| formula | symmetry | functional | result |
|---|---|---|---|
| LiFeAl$_2$ | P4/mmm | linear response in LDA | largest Stoner factor 0.87 |
| MgPb$_3$ | Immm | r2SCAN | net moment 0.00 μB per atom |
| orthorhombic zirconium ruthenium phosphide | - | r2SCAN | volume 15.3 Å³ per atom |
| K$_2$MgCl$_4$ | I4/mmm | DD-r²SCANH | excess of the least direct gap over the band gap by DD-r2SCANH 0.26 eV |